Calculated properties

vdW-DF3-opt2 run on hexagonal copper(II) sulfide (remark: the same as without the splitting, since it is a metal in vdW-DF3-opt2) finished: highest phonon at Γ with LO-TO splitting = 431 cm⁻¹
r2SCAN+D3 run on LaVO4 (space group P21/c) finished: highest phonon at Γ with LO-TO splitting = 949 cm⁻¹
BLYP run on cesium silver bismuth bromide double perovskite finished: highest phonon at Γ with LO-TO splitting = 149 cm⁻¹
BLYP run on Ta4AlC3 MAX phase (remark: the same as without the splitting, since it is a metal in BLYP) finished: highest phonon at Γ with LO-TO splitting = 638 cm⁻¹
PBE+D3 run on stibnite Sb2S3 (space group Pnma) finished: highest phonon at Γ with LO-TO splitting = 325 cm⁻¹
BLYP run on cubic silicon pyrophosphate (space group Pa-3, cubic) finished: highest phonon at Γ with LO-TO splitting = 1288 cm⁻¹
PBE+U run on Cr1 O6 Sc3 (space group R-3, rhombohedral) finished: highest phonon at Γ with LO-TO splitting = 701 cm⁻¹
PBEsol run on orthorhombic gadolinium orthoferrite finished: highest phonon at Γ with LO-TO splitting = 558 cm⁻¹
r2SCANh run on c-boron phosphide finished: highest phonon at Γ with LO-TO splitting = 837 cm⁻¹, LO phonon at Γ = 837 cm⁻¹ [measured: zone-centre LO phonon 102 meV]
PBE run on barium manganite (space group P63mc, hexagonal) finished: highest phonon at Γ with LO-TO splitting = 653 cm⁻¹
PBE0 run on monoclinic zinc tungstate finished: highest phonon at Γ with LO-TO splitting = 929 cm⁻¹
PBEsol run on potassium triniobate (space group Cmcm, orthorhombic) finished: highest phonon at Γ with LO-TO splitting = 982 cm⁻¹